First-principles data

DD-PBE0 on HSE06 geometries gives a Hf dopant on an Y site next to an Al dopant on an Y site in cubic Y2O3 (charge 0, spin 1/2, on the Y site with 6 O at a mean 2.28 Å and the Y site with 6 O at a mean 2.28 Å, about C1 symmetry, nucleus: Y with 6 O at 2.24 to 2.38 Å, 3.79 Å from the atom with the most spin) (remark: hardly checked against measurements for such a metal; the orbital term is left out, and may be large; the isotropic part lacks core polarization) a ⁸⁹Y Fermi contact coupling a_iso of -17.0 MHz and a ⁸⁹Y dipolar hyperfine coupling constant T (A∥ = A_iso + 2T) of -2.30 MHz.

transition-state theory on RPBE//r²SCAN+rVV10 predicts that the reaction PH3(g) + CH3* → PH2* + CH4(g) (exchange with a surface group; the molecule's H atom bonds to the surface group's C atom, and the rest of the molecule stays on the surface) at a surface In atom at the trench's edge on β2(2×4) reconstruction of otherwise bare InAs(001) (adjacent As-H group, surface supercell of 2.96 nm²) (remark: not checked against measurements) has a log10(rate/s⁻¹) per free site from the gas at 1 Torr, 400 °C of -6.8, a log10(rate/s⁻¹) per free site from the gas at 1 Torr, 550 °C of -5.1 and a log10(rate/s⁻¹) per free site from the gas at 1 Torr, 700 °C of -4.0.

RPBE//r²SCAN+rVV10 gives the ligand transfer F* + SiHCl(CH3)2 → Cl* + SiHF(CH3)2, which hands Cl to a top Ga atom (originally bonded to 6 F) on hexacoordinate site on the (01-12) face of GaF3 (surface unit cell of 2.01 nm²) (remark: not checked against measurements) an adsorption energy E_ads prior to reaction, with negative values for exothermic adsorption of -0.12 eV, an overall reaction energy, separated reactants to separated products of -0.46 eV, a ΔE_rxn (separated reactants → adsorbed products, before desorption) of -0.67 eV and a reaction energy of the product desorption step of 0.22 eV.

LAK on r²SCAN geometries gives an O atom (bonded to 1 In and 2 Ga; to 2 In and 2 Ga without the defect; 2.70 Å from the defect) at interstitial H (charge -1; as H on metal; nearest metals In at 1.8 Å, In at 2.0 Å, Ga at 2.8 Å, Ga at 2.8 Å and In at 3.2 Å) in amorphous In-Ga oxide (In:Ga = 1:5) (remark: such values missed their lab check; a learned potential made the glass; usually not the lowest form at this charge; includes a lasting rearrangement of the glass) a nuclear quadrupole coupling constant C_Q of ¹⁷O of 3.34 MHz.

PW6B95-D3(BJ)//ωB97X-D3(BJ) predicts that gaseous Co(C2H5)Cl2I (remark: spin-contaminated; a ground state's spin is unsure) has an energy of the quartet relative to the doublet of -12.0 kJ/mol.

DD-PBE0 on HSE06 geometries predicts that an interstitial Cu atom next to a N dopant on an O site in baddeleyite-type HfO2 (charge +1, spin 1/2, on the O site with 3 Hf at a mean 2.08 Å, about C1 symmetry, nucleus: Hf with 6 O at 2.05 to 2.25 Å, 1 N at 2.10 Å and 1 Cu at 2.52 Å, 2.52 Å from the atom with the most spin) (remark: hardly checked against measurements for such a metal; the isotropic part lacks core polarization) has a Hf-177 isotropic HFCC of -6.90 MHz and a ¹⁷⁷Hf anisotropic hyperfine parameter b (A∥ = a + 2b) of 0.27 MHz.

rev-vdW-DF2 gives the reaction Ir(EtCp)(cod)* → Ir(cyclo[CCH2CH2CHCHCH2CH2CH])(EtCp)* + H* on Ir(211) precovered with 5.5 H per nm² (1.82 nm² cell, cod: 1,5-cyclooctadiene) (remark: this method missed its lab check on clean surfaces' barriers; the barrier may be far too high, as the path may not begin at the reactant's lowest pose; any barrier to entering the layer is left out) an ETS − E(gas-phase reactant) of -2.29 eV.

optB86b-vdW on r²SCAN geometries gives Zn migration by the vacancy mechanism in Mo2C (Pbcn) (on Mo's site, paired with a vacancy of Mo, axes a < c < b) (remark: not checked against measurements; activation energies built on it missed their lab check) an energy barrier for migration parallel to [001] of 2.74 eV, an upper bound on the migration barrier for three-dimensional diffusion of 2.83 eV and an E_saddle,max (solute hops) − E_min (solute–vacancy pair) of 2.65 eV.